Computed values

Q: What does r2SCAN and HSE06 give for Rb2TcF6 in P-3m1?
A: The strongest infrared line wavenumber is 553 cm⁻¹, the intensity of the strongest IR band is 1059 km/mol, the sum of IR intensities is 1883 km/mol and the maximum polar LO phonon wavenumber is 625 cm⁻¹.

Q: What does r2SCAN and HSE06 give for Ba2PrRuO6 in C2/m?
A: The strongest infrared line wavenumber is 508 cm⁻¹, the intensity of the strongest IR band is 2673 km/mol, the sum of IR intensities is 13657 km/mol and the maximum polar LO phonon wavenumber is 709 cm⁻¹.

Q: What does r2SCAN and HSE06 give for Li₈NbO₆ in P1̄, No. 2?
A: The strongest infrared line wavenumber is 538 cm⁻¹, the intensity of the strongest IR band is 1860 km/mol, the sum of IR intensities is 9424 km/mol and the maximum polar LO phonon wavenumber is 801 cm⁻¹.

Task: estimate the r2SCAN+rVV10 and r2SCAN result for F₂GeO in Pnna, No. 52.
Answer: strongest infrared line wavenumber 818 cm⁻¹, intensity of the strongest IR band 323 km/mol, sum of IR intensities 1045 km/mol and maximum polar LO phonon wavenumber 916 cm⁻¹

Task: estimate the r²SCAN result for BaMg₂O₈P₂ in R3̄, No. 148.
Answer: strongest infrared line wavenumber 963 cm⁻¹, intensity of the strongest IR band 3256 km/mol, sum of IR intensities 8054 km/mol and maximum polar LO phonon wavenumber 1172 cm⁻¹

Task: estimate the r2SCAN+U and HSE06 result for AlNiS₂ in I2₁2₁2₁, No. 24.
Answer: strongest infrared line wavenumber 440 cm⁻¹, intensity of the strongest IR band 379 km/mol, sum of IR intensities 1288 km/mol and maximum polar LO phonon wavenumber 493 cm⁻¹

Q: What does r2SCAN+U and HSE06 give for Co2As2O5 in P-1?
A: The strongest infrared line wavenumber is 558 cm⁻¹, the intensity of the strongest IR band is 897 km/mol, the sum of IR intensities is 5395 km/mol and the maximum polar LO phonon wavenumber is 818 cm⁻¹.

Task: estimate the r²SCAN result for Bi₄La₂O₉ in C2, No. 5.
Answer: strongest infrared line wavenumber 269 cm⁻¹, intensity of the strongest IR band 3252 km/mol, sum of IR intensities 14939 km/mol and maximum polar LO phonon wavenumber 601 cm⁻¹

Task: estimate the r2SCAN+rVV10 and r2SCAN result for Ca₃PSb in Pnma, No. 62.
Answer: strongest infrared line wavenumber 293 cm⁻¹, intensity of the strongest IR band 417 km/mol, sum of IR intensities 2333 km/mol and maximum polar LO phonon wavenumber 345 cm⁻¹

Task: estimate the r2SCAN+rVV10 and r2SCAN result for NiS6F2 in C2/m.
Answer: strongest infrared line wavenumber 627 cm⁻¹, intensity of the strongest IR band 387 km/mol, sum of IR intensities 694 km/mol and maximum polar LO phonon wavenumber 647 cm⁻¹

Q: What does r2SCAN+rVV10 and r2SCAN give for vacancy-ordered double perovskite Cs2PtBr6 in Fm-3m?
A: The strongest infrared line wavenumber is 228 cm⁻¹, the intensity of the strongest IR band is 148 km/mol, the sum of IR intensities is 259 km/mol and the maximum polar LO phonon wavenumber is 233 cm⁻¹.

Q: What does r2SCAN+U and HSE06 give for GeVO(PO4) in P-1?
A: The strongest infrared line wavenumber is 1084 cm⁻¹, the intensity of the strongest IR band is 1374 km/mol, the sum of IR intensities is 8043 km/mol and the maximum polar LO phonon wavenumber is 1189 cm⁻¹.

Q: What does r2SCAN+rVV10 and r2SCAN give for Bi3GaS6 in Cmc21?
A: The strongest infrared line wavenumber is 175 cm⁻¹, the intensity of the strongest IR band is 1291 km/mol, the sum of IR intensities is 8104 km/mol and the maximum polar LO phonon wavenumber is 373 cm⁻¹.

Task: estimate the r2SCAN+U and HSE06 result for FMnO in C2/m, No. 12.
Answer: strongest infrared line wavenumber 643 cm⁻¹, intensity of the strongest IR band 944 km/mol, sum of IR intensities 2007 km/mol and maximum polar LO phonon wavenumber 839 cm⁻¹

Task: estimate the r2SCAN+U and HSE06 result for CrCs₂F₁₀H₄ in P2₁/c, No. 14.
Answer: strongest infrared line wavenumber 3081 cm⁻¹, intensity of the strongest IR band 3762 km/mol, sum of IR intensities 14309 km/mol and maximum polar LO phonon wavenumber 3388 cm⁻¹

Task: estimate the r2SCAN and HSE06 result for Ca3IrO6 in R-3.
Answer: strongest infrared line wavenumber 562 cm⁻¹, intensity of the strongest IR band 2549 km/mol, sum of IR intensities 9253 km/mol and maximum polar LO phonon wavenumber 722 cm⁻¹